Computed values

According to rVV10, a neutral iodine vacancy (site 1 of 2) in BrI₂NbO (space group C2, #5) (30-atom host supercell) has a net spin magnetic moment per cell of 1 μ_B.

According to DFT (PBEsol), Er substituting for W in wolframite-type MgWO4 (space group P2/c) (1 in 4) has a net spin magnetic moment per cell of 6 μ_B and a maximum site-projected spin moment of 3.162 μ_B.